compound  symmetry  theory  remark  result  lab value
Cu(111) (Fm-3m) grown on BiF<sub>3</sub>(010) (Pnma)  -  r2SCAN+rVV10  this method failed a lab check: work of separation  W<sub>sep</sub> 0.535 J m-2  -
CaZrO<sub>3</sub>(010) (Pnma)/Bi<sub>2</sub>OS<sub>2</sub>(001) (P4/nmm)  -  r2SCAN+rVV10 with HSE06 band edges  -  valence-band edge of the film above that of the substrate -1.93 eV; conduction-band edge of the film above that of the substrate 2.76 eV  -
PbTiO3/NaSbO3 on LSAT(001)  -  a dielectric-dependent hybrid + spin-orbit coupling  this method failed a lab check: barrier for electrons  conduction-band edge of the second layer above that of the first layer -0.875 eV  -
(02-23)-oriented V<sub>4</sub>N surface  #152  DFT (r2SCAN)  -  specific surface energy 2.40 J m-2  -
β-(In<sub>x</sub>Ga<sub>1−x</sub>)<sub>2</sub>O<sub>3</sub> (x = 0.125)/β-AlGaO<sub>3</sub> interface on β-Ga<sub>2</sub>O<sub>3</sub>(001)  -  a dielectric-dependent hybrid + spin-orbit coupling  -  conduction-band edge of the second layer above that of the first layer 1.07 eV; theoretical energy gap of the first layer 4.86 eV; theoretical energy gap of the second layer 6.04 eV  -
a-La<sub>2</sub>Si<sub>2</sub>O<sub>7</sub> deposited on GaN  -  dielectric-dependent PBE0  a learned potential made the glass  theoretical dielectric film band gap (E<sub>g</sub>) 6.75 eV  -
YMg(100) (Pm-3m) grown on TiSi<sub>2</sub>(111) (Fddd)  -  r2SCAN+rVV10  -  W<sub>sep</sub> 3.03 J m-2; shortest distance across the interface 2.67 angstrom; Φ(film) − Φ(substrate) -1.57 eV  -
GaSb(111)A (F-43m)/BaAl<sub>2</sub>O<sub>4</sub>(0001) (P6<sub>3</sub>22)  -  r2SCAN+rVV10 with HSE06 band edges  -  valence-band edge of the film above that of the substrate 4.37 eV; conduction-band edge of the film above that of the substrate -0.646 eV  -
ZnO(11-20) (P6<sub>3</sub>mc)/HfO<sub>2</sub>(210) (Pca2<sub>1</sub>), coincidence cell 3  -  r2SCAN+rVV10 with HSE06 band edges  -  valence-band edge of the film above that of the substrate 0.239 eV; conduction-band edge of the film above that of the substrate -3.28 eV  the interface of ZnO with HfO2: conduction band offset = 2.29 eV (HfO2's edge is the higher)
a-PYO<sub>4</sub> deposited on 4H-SiC  -  r2SCAN with hybrid band edges  a learned potential made the glass  ΔE<sub>v</sub> (barrier for holes from the semiconductor into the insulator) 2.39 eV  -
Nb<sub>2</sub>CS<sub>2</sub> in bilayer form  -  r2SCAN+rVV10  -  normal stiffness per unit area 64.8 GPa/nm; tangential interface stiffness (K<sub>t</sub>) 19.0 GPa/nm; z<sub>min</sub>(upper-layer nuclei) − z<sub>max</sub>(lower-layer nuclei) 3.00 angstrom  -
CoSi2 on BeTe(110)  -  DFT (r2SCAN)  -  interfacial energy per unit area (γ<sub>int</sub>) 1.68 J m-2  -
NiTa<sub>3</sub>N<sub>2</sub>  #187  DFT (PBEsol)  -  formation enthalpy -0.75 eV atom⁻¹  -
In(101) (I4/mmm) grown on ZnCr<sub>2</sub>O<sub>4</sub>(111) (Fd-3m)  -  r2SCAN+rVV10  this method failed a lab check: work of separation  W<sub>sep</sub> 1.38 J m-2  -
SrNbO<sub>3</sub>(010) (Pnma) grown on Co(100) (Fm-3m)  -  r2SCAN+rVV10  -  W<sub>sep</sub> 2.57 J m-2; shortest distance across the interface 2.24 angstrom; Φ(film) − Φ(substrate) -2.67 eV  -
TaCrBe  #74  DFT (PBEsol)  -  net magnetic moment μ 0.00 μB/atom  -
Te(10-10) (P3<sub>1</sub>21) grown on La<sub>2</sub>Zr<sub>2</sub>O<sub>7</sub>(110) (Fd-3m)  -  r2SCAN+rVV10  -  W<sub>sep</sub> 0.289 J m-2; shortest distance across the interface 2.82 angstrom; interface dipole Δ 0.154 eV  -
CoSi2 on InGaAs2(110)  -  DFT (r2SCAN)  -  interfacial energy per unit area (γ<sub>int</sub>) 1.49 J m-2  -
V<sub>6</sub>C<sub>2</sub>N  #162  r2SCAN+rVV10  -  density 6.00 g cm⁻³; E<sub>coh</sub> per atom 6.30 eV atom⁻¹; density of states at the Fermi level 0.552 per eV per atom  -
In<sub>0.0625</sub>Ga<sub>0.9375</sub>As<sub>0.625</sub>Sb<sub>0.375</sub>/Al<sub>x</sub>Ga<sub>1−x</sub>As (x = 0.875) interface on GaAs(001)  -  HSE06 + spin-orbit coupling  -  conduction-band edge of the second layer above that of the first layer 0.0965 eV; valence-band edge of the first layer above that of the second layer 1.10 eV; theoretical energy gap of the first layer 0.772 eV; theoretical energy gap of the second layer 1.96 eV  -
Fm-3m LiBr(100) on F-43m GaP(100)  -  r2SCAN+rVV10  -  W<sub>sep</sub> 0.541 J m-2; shortest distance across the interface 2.67 angstrom; interface dipole Δ -0.575 eV  -
Pt<sub>2</sub>Si(100) (I4/mmm)/MgO(100) (Fm-3m) interface  -  r2SCAN+rVV10 with HSE06 band edges  this method failed a lab check: a barrier's change between two metals on one substrate  n-type Schottky barrier 4.03 eV; p-type Schottky barrier 2.67 eV  -
TaSb<sub>2</sub>(001) (C2/m) grown on HfO<sub>2</sub>(11-1) (P2<sub>1</sub>/c)  -  r2SCAN+rVV10  this method failed a lab check: work of separation  W<sub>sep</sub> 1.53 J m-2  -
Ta6CN2  P312  rev-vdW-DF2  -  formation enthalpy -0.91 eV atom⁻¹  -